With DFT-PBE, we obtain for tetragonal La2ScGaO6 [P4/mmm, no. 123] (remark: doubtful) a hole mass (harmonic mean over directions) of 1.057 m_e.

Calculations on hexagonal MgS (magnesium sulphide) [P6_3mc, no. 186] with DFT (r2SCAN) yield a hole mass (harmonic mean over directions) of 0.824 m_e.

Calculations on an atomically thin sheet of ordered HfS1.5Se0.5 with WC yield a hole mass (harmonic mean over directions) of 0.213 m_e.

With RPBE, we obtain for tetragonal RbLiBa2Cl6 [P4/mmm, no. 123] (P = 3 GPa) (remark: doubtful) a hole mass (harmonic mean over directions) of 4.591 m_e.

With PW91, we obtain for trigonal In2AlN3 [P-3m1, no. 164] (P = 8 GPa) (remark: doubtful) a hole mass (harmonic mean over directions) of 0.685 m_e.

Calculations on orthorhombic Y3TaO7 [Cmcm, no. 63] (P = 4 GPa) with optB88-vdW yield a hole mass (harmonic mean over directions) of 1.764 m_e.

With DFT (r2SCAN), we obtain for tetragonal InAgZr2O6 [I-42m, no. 121] a hole mass (harmonic mean over directions) of 2.263 m_e.

With DFT-PBEsol, we obtain for rhombohedral MgZnSi2O6 [R3, no. 146] (uniaxial strain ∥ [11-20]: -2.4%) (remark: doubtful) a hole mass (harmonic mean over directions) of 1.934 m_e.

With DFT-PBEsol, we obtain for trigonal ordered Cd0.75Zn0.25Se [P3m1, no. 156] (+1.5% [11-20]/[1-100] shear strain) a hole mass (harmonic mean over directions) of 0.163 m_e.

Calculations on orthorhombic ordered Hf0.25Zr0.75O2 [Amm2, no. 38] with DFT-PBE (remark: doubtful) yield a hole mass (harmonic mean over directions) of 1.536 m_e.

With DFT-PBEsol, we obtain for trigonal CdHgZn2S4 [P3m1, no. 156] a hole mass (harmonic mean over directions) of 0.306 m_e.

Calculations on monoclinic ordered Sc0.5In0.5N [C2, no. 5] with DFT-PBE (remark: doubtful) yield a hole mass (harmonic mean over directions) of 1.536 m_e.

Calculations on orthorhombic Pb2ZrTiO6 (PZT 50/50) [Pmm2, no. 25] (uniaxial strain ∥ [001]: -1%) with DFT (LDA) (remark: doubtful) yield a hole mass (harmonic mean over directions) of 0.531 m_e.

With mBJ, we obtain for orthorhombic ordered PbS0.25Se0.75 [Imm2, no. 44] a hole mass (harmonic mean over directions) of 0.280 m_e.

Calculations on CdZn4Se5 [I-4m2] (-2% biaxial strain in the (100) plane) with DFT-PBEsol yield a hole mass (harmonic mean over directions) of 0.214 m_e, an energy relative to the unstrained cell of 6.916 meV/atom and a mean in-plane stress, positive in tension of -2.250 GPa.

With DFT-PBE, we obtain for Na3HF2 [C2/m] (-1.6% uniaxial strain along [100]) (remark: doubtful) a hole mass (harmonic mean over directions) of 3.036 m_e.

With vdW-DF-cx, we obtain for trigonal InScO3 [P3m1, no. 156] (-1.2% (11-20) biaxial strain) (remark: doubtful) a hole mass (harmonic mean over directions) of 1.253 m_e.

Calculations on wurtzite zinc(II) selenide [P6_3mc, no. 186] (+1.5% (0001) biaxial strain) with DFT-PBE yield a hole mass (harmonic mean over directions) of 0.219 m_e, an energy relative to the unstrained cell of 4.163 meV/atom and a mean in-plane stress, positive in tension of 1.627 GPa. When unstrained ZnSe (zincblende, F-43m) is measured, the hole mass is 0.6 m_e.

With DFT (r2SCAN), we obtain for spinel Y2CdS4 (-1.5% (001) biaxial strain) a hole mass (harmonic mean over directions) of 0.579 m_e, an energy relative to the unstrained cell of 2.771 meV/atom and a mean in-plane stress, positive in tension of -1.175 GPa.

With TPSS, we obtain for cubic perovskite yttrium orthoaluminate a hole mass (harmonic mean over directions) of 0.750 m_e.

Calculations on rhombohedral Mg2TiGeO6 [R3, no. 146] with DFT-PBE yield a hole mass (harmonic mean over directions) of 1.583 m_e.

Calculations on monoclinic GeSi2N4 [Cc, no. 9] (uniaxial strain ∥ [010]: -0.5%) with DFT (LDA) (remark: doubtful) yield a hole mass (harmonic mean over directions) of 1.439 m_e.

Calculations on rhombohedral Pb2HfTiO6 [R3m, no. 160] with DFT-PBEsol yield a hole mass (harmonic mean over directions) of 0.592 m_e and an energy relative to the P4/mmm structure of -26.97 meV/atom.

With LAK, we obtain for orthorhombic ordered Ga0.2Al0.8P [Imm2, no. 44] a hole mass (harmonic mean over directions) of 0.363 m_e.

With DFT-PBE, we obtain for orthorhombic ordered W0.5Mo0.5O3 [Amm2, no. 38] (P = 1.5 GPa) (remark: doubtful) a hole mass (harmonic mean over directions) of 1.771 m_e.

Calculations on tetragonal ordered Ge0.25Sn0.75O [P4mm, no. 99] (lattice parameters set to CdSn3O4 values) with DFT (r2SCAN) yield a hole mass (harmonic mean over directions) of 1.635 m_e.

With DFT (r2SCAN), we obtain for AlN (aluminum nitride) (+2.4% [0001]/[11-20] shear strain) a hole mass (harmonic mean over directions) of 0.718 m_e, an energy relative to the unstrained cell of 2.317 meV/atom and a shear stress of 2.978 GPa.

With WC, we obtain for rhombohedral Zn3InGaO6 [R3m, no. 160] (P = 3 GPa) a hole mass (harmonic mean over directions) of 0.958 m_e.

Calculations on Sc5In2N7 [C2/m] (C2/m order with 38% unlike pairs) with DFT-PBE yield a hole mass (harmonic mean over directions) of 0.872 m_e, a shear modulus (Hill average) of 121.0 GPa and a Young's modulus (Hill average) of 298.4 GPa.

Calculations on rhombohedral Sb2S3 (antimony(III) sulfide) [R-3m, no. 166] with PBE+D3(BJ) (remark: doubtful: the gap is so narrow that the bands may be inverted) yield a hole mass (harmonic mean over directions) of 0.258 m_e.

With DFT (r2SCAN), we obtain for monoclinic YSc4GaN6 [Cm, no. 8] (-0.5% (100) biaxial strain) a hole mass (harmonic mean over directions) of 0.542 m_e, an energy relative to the unstrained cell of 0.928 meV/atom and a mean in-plane stress, positive in tension of -2.229 GPa.

Calculations on monoclinic AgInSSe [Cc, no. 9] (lattice parameters set to AgGaSSe values) with DFT-PBEsol yield a hole mass (harmonic mean over directions) of 0.204 m_e.